crystal; space group; theory; electronic density of states near the Fermi level (within about 0.2 eV) [states/eV per atom]; highest spin moment of any atom [μ_B]; maximum on-site orbital magnetic moment (absolute value) [μ_B]
IrCo4; R-3m; PBEsol+SOC; 1.329; 1.724; 0.088